transition-state theory with Eckart tunneling on ωB97M-V//ωB97X-D3(BJ) run on the gas-phase abstraction RhH(CO)4 + Cl → Rh(CO)4 + HCl (remark: not checked against measurements; in ωB97M-V at 300 °C it's limited by collisions, so only an upper bound; overstated, as the saddle lies below the reactants) finished: log10 of the high-pressure-limit rate constant (cm³ molecule⁻¹ s⁻¹) at 100 °C = -9.4, log10 of the high-pressure-limit rate constant (cm³ molecule⁻¹ s⁻¹) at 200 °C = -9.3, log10 of the high-pressure-limit rate constant (cm³ molecule⁻¹ s⁻¹) at 300 °C = -9.3, log10 of the high-pressure-limit rate constant (cm³ molecule⁻¹ s⁻¹) at 400 °C = -9.3
r²SCAN molecular dynamics run on fluorinated (-111)-oriented surface of monoclinic-phase HfO2 with fluorine at 18.3 atoms per square nanometre, one impact of a neutral 25 eV Kr atom, normal incidence, aimed 0.1 Å from the highest Hf atom, on a line passing 0.54 Å from an F 1.8 Å above the top and 0.10 Å from an Hf at the top, slab at 0 K, depths below the host's highest atom, negative above it (remark: one trajectory, not a mean) finished: instantaneous separation r between the projectile and its nearest neighbour at 1.3 fs = 3.35 Å, instantaneous separation r between the projectile and its nearest neighbour at 9.8 fs = 2.71 Å, instantaneous separation r between the projectile and its nearest neighbour at 18.4 fs = 2.12 Å, instantaneous separation r between the projectile and its nearest neighbour at 29.1 fs = 1.79 Å, instantaneous separation r between the projectile and its nearest neighbour at 41.1 fs = 2.37 Å, instantaneous separation r between the projectile and its nearest neighbour at 56.6 fs = 2.13 Å
RPBE on rescaled rev-vdW-DF2 geometries run on N-terminated (10-11) surface of epsilon-phase TaN containing one Mo-on-Ta point defect at a depth of 0.9 Å (remark: the same calculation in rev-vdW-DF2 missed its lab check on pure metals) finished: substitution energy E_sub (Mo on the Ta site, elemental solid reference states) = 1.19 eV, impurity segregation energy, E(this site) − E(same site type 3.3 Å deep) = -0.01 eV
rev-vdW-DF2 run on HCHO on Ru(0001) in the presence of preadsorbed EtCp (1.9 ligands/nm²), slab cell with a surface area of 1.59 nm² finished: d(H_ads–Ru_surf), shortest = 1.87 Å
DFT (r2SCAN) run on Si, platinum–fluorine complex (Pt_{Si}–F_{i}), total magnetic moment 0 μB for q = +1 and 1 μB for q = 0, metastable configuration at q = 0 (remark: it has rearranged away from the named sites) finished: generalized coordinate change ΔQ, charge states +1/0 = 1.59 amu^½ Å, peak atomic displacement for the +1/0 charge-state pair = 0.09 Å
rev-vdW-DF2 run on bare Nb(110) surface, ordered monolayer of the carboxylic acid C19H38O2 (R-COOH → RCOO* + ½ H2, R = octadecyl), molecules packed at 4.34 per nm², 1 to a cell (remark: not checked against measurements; a carboxylate has bent over, and binds through its carbon too) finished: reaction energy per molecule relative to the uncoated surface and gas-phase molecules (negative = favorable) = -4.57 eV, ΔE_rxn per unit area (vs uncoated surface + gas, negative if exothermic) = -19.9 eV/nm²
harmonic transition-state theory on RPBE//rev-vdW-DF2 run on the reaction Ir(CH2CHCHCH2)(Cp)* + H* → Ir(CH2CHCHCH2)* + CpH* on Ir(100) (remark: the path may rise further; only an estimate, as no saddle converged) finished: log10 of the forward reaction rate per site in s⁻¹ at unit coverages and 200 °C = 5.1, log10 of the forward reaction rate per site in s⁻¹ at unit coverages and 300 °C = 6.3, log10 of the forward reaction rate per site in s⁻¹ at unit coverages and 400 °C = 7.2, common logarithm of the rate constant of the back reaction in s⁻¹ per site, at 300 °C and unit coverages = -17.2
r²SCAN with half a core hole run on amorphous oxide with a metal composition of In:Ga:Zn = 3:2:1, O atom (neighbours Ga at 1.81 Å (which has 4 O), Zn at 2.05 Å (5 O), In at 2.38 Å (6 O)), pristine, quenched model 2, 1 eV broadening, energies calibrated against the measured ZnO peak (remark: not checked against measurements; a learned potential made the glass) finished: O K-edge absorption cross section at the 1st of 3 peaks = 1.18 Mb, X-ray absorption cross-section σ at the 2nd of 3 O K-edge peaks = 0.69 Mb, σ_abs at the 3rd of 3 O K-edge peaks = 0.48 Mb
DFT (r2SCAN) run on amorphous oxide with a metal composition of In:Ga:Zn = 1:3:6, H on metal at an O vacancy holding two H (charge +2) (remark: such values missed their lab check, which had only other elements; a learned potential made the glass; some sites aren't minima in HSE06; some sites include a lasting rearrangement of the glass) finished: mean magnitude of the ²H quadrupolar coupling constant C_Q over 8 sites = 0.062 MHz, ²H nuclear quadrupole coupling constant C_Q (absolute value, minimum over 8 sites) = 0.033 MHz, max. absolute ²H QCC (C_Q, 8 sites) = 0.079 MHz, standard deviation (1σ) of the magnitude of the ²H quadrupolar coupling constant C_Q over 8 sites = 0.017 MHz
HSE06 on r²SCAN geometries run on amorphous form of In2O3, O atom (bonded to 4 In; to 3 In without the defect; 2.65 Å from the defect) at interstitial H (charge -1; as a hydroxyl; nearest metals In at 2.6 Å, In at 2.7 Å, In at 2.7 Å, In at 2.9 Å and In at 3.5 Å) (remark: such values missed their lab check; a learned potential made the glass; it may ionize in a larger cell; metals trap two of the electrons, and in HSE06 such forms are almost never as stable as charge +1; includes a lasting rearrangement of the glass) finished: ¹⁷O QCC (C_Q) = -2.27 MHz
PBEsol ΔSCF on r²SCAN geometries run on tetragonal TiSrO3 in I4/mcm, aluminum–fluorine complex (Al_{Ti}–F_{O}), charge 0, on the O site with 2 Ti at 1.96 Å and 4 Sr at 2.76 Å, atom: Al with 5 O at 1.85 to 1.91 Å and 1 F at 1.95 Å, part of the defect (remark: such values missed their lab check, which had only other elements) finished: Al 2p core-level shift with respect to Al_Ti in the -1 charge state = 0.20 eV
r²SCAN with semicore states run on indium zinc oxide (amorphous, 2 In per 1 Zn), O atom (bonded to 2 In and 2 Zn at 1.91 to 2.18 Å), sample 4, generated by quenching, no defect introduced (remark: such values missed their lab check; a learned potential made the glass) finished: ¹⁷O QCC (C_Q) = 1.76 MHz
DFT (r2SCAN) run on Ge, aluminum–indium complex (Al_{Ge}–In_{Ge}), total spin moment of 1 μB in the -1 charge state and 0 μB in the -2 charge state (remark: the pair isn't bound at some charges; such barriers missed their lab check, and real ones can be far lower) finished: electron capture barrier Eb (classical, CCD, initial charge state q = -1) = 0.00 eV
r²SCAN+rVV10 run on amorphous SiO2 with an areal OH density of 4.1 groups/nm², reaction O-H* + O-NbF4* → (O)2NbF3* + HF (later ligand exchange; following O-H* + NbF5 → O-NbF4* + HF; the grafted Nb is bonded to one O and one OH of the surface), in-plane supercell area 1.45 nm² (remark: one patch of a glass that a learned potential made; the saddle may be that of another motion) finished: q_Bader of the reacting Nb atom at the TS = 3.03 e, q_Bader of the reacting F atom at the TS = -0.72 e
transition-state theory with Eckart tunneling on ωB97M-V//ωB97X-D3(BJ) run on the gas-phase abstraction Rh(EtCp)(CO)2 + H → Rh(cyclo[C(CHCH3)CHCHCHCH])(CO)2 + H2 (remark: not checked against measurements) finished: log10 of the high-pressure-limit rate constant (cm³ molecule⁻¹ s⁻¹) at 100 °C = -14.1, log10 of the high-pressure-limit rate constant (cm³ molecule⁻¹ s⁻¹) at 200 °C = -13.5, log10 of the high-pressure-limit rate constant (cm³ molecule⁻¹ s⁻¹) at 300 °C = -13.0, log10 of the high-pressure-limit rate constant (cm³ molecule⁻¹ s⁻¹) at 400 °C = -12.6
r²SCAN+rVV10 run on Ta(110) clean surface, reaction F* + H* → HF (ligand's removal by adsorbed hydrogen; following HF → F* + H*), in-plane supercell area 1.23 nm² finished: transition-state interatomic distance of the H–F bond made in the reaction = 1.07 Å, length of the shortest of 3 scissile H–Ta bonds in the TS geometry = 2.24 Å, TS bond length r(H–Ta), longest of 3 bonds broken in the reaction = 2.79 Å, length of the shortest of 3 scissile F–Ta bonds in the TS geometry = 3.50 Å, TS bond length r(F–Ta), longest of 3 bonds broken in the reaction = 5.50 Å, lower bound on the TS imaginary frequency = 384 cm^-1